First-principles data

* V4AlSiC2 (space group P-6m2), neutral vacant silicon site: DFT-r2SCAN change in net spin moment caused by a single vacancy 0.00 μB
* CaCu2Sn2 (space group P4/nmm), (100) facet: DFT-r2SCAN E_surf 0.84 J/m^2
* Sc4C3 (space group I-43d), (100) facet: r2SCAN+rVV10 semilocal EA 2.53 eV, E_vac − E_VBM (semilocal DFT) 3.07 eV
* VNi2Pt (space group P4/mmm): DFT-r2SCAN mean atomic volume 12.3 Å³/atom
* In2Te2Se (space group Cc), (010) facet: r2SCAN+rVV10 ionisation energy 5.53 eV
* Ba3Al5 (space group P63/mmc), (0001) surface: DFT-r2SCAN electron work function 2.34 eV
* SrPd6As4 (space group P-6m2): DFT-r2SCAN ΔHf -0.55 eV per atom
* Mg3Si4O10(O2) (space group Cc): r2SCAN+rVV10 G-modulus 31 GPa, E 82 GPa
* Bi24RuTe23Se24 (space group Cm), (100) facet: r2SCAN+rVV10 E_surf 0.31 J/m^2
* CaTlBi2 (space group P4/mmm): DFT-r2SCAN total magnetic moment per atom 0.00 μ_B/atom
* YSc2N3 (space group C2/m), neutral N vacancy, N-rich: DFT-r2SCAN formation energy 2.83 eV
* K2NiAs2 (space group Cmcm), neutral vacant nickel site: DFT-r2SCAN change in net spin moment caused by a single vacancy 0.00 μB
* MgNbFe4 (space group F-43m), (100) facet: DFT-r2SCAN E_surf 2.21 J/m^2
* Hf4ZrN5 (space group I4/m): DFT-PBEsol ΔHf -1.89 eV per atom
* GdInBr6 (space group C2): DFT-HSE06 theoretical E_gap 3.70 eV
* Sr2Ti6O13 (space group C2/m), (100) facet: DFT-r2SCAN (remark: may be polar) E_surf 0.94 J/m^2